DFT results

sample 4 of the contact of amorphous Hf0.50Si0.50 on silicon with Si replaced by P at plane 2, site 1 (4 Si neighbours) | r2SCAN | dopant-induced volume change: 0.459 Å3 | residual energy (dopant removed): 0.00034 eV | magnitude of the residual volume change after removing the dopant: 0.11 Å3